DFT results

Within r²SCAN, CsKS in #166 is found to have a lowest Γ-point phonon frequency excluding acoustic modes (imaginary reported as negative) of 47.35 cm^-1, an average high-frequency dielectric constant of 3.132, an orientationally averaged refractive index in the long-wavelength limit of 1.770 and a double refraction (ne − no) of -0.022.